Simulation summary

| Formula | Space group | Case | Method | Remark | Result |
|---|---|---|---|---|---|
| IrCo4 intermetallic | R-3m | - | PBEsol | without LO-TO splitting | highest phonon wavenumber at q = 0 (without LO–TO splitting) 282 cm⁻¹ |
| zinc sulfide (ZnS) | P3m1 | -1.5% (10-10) biaxial strain | r2SCAN | - | minimum optical phonon frequency ω_min at the Γ point (imaginary modes negative) 32.91 cm⁻¹ |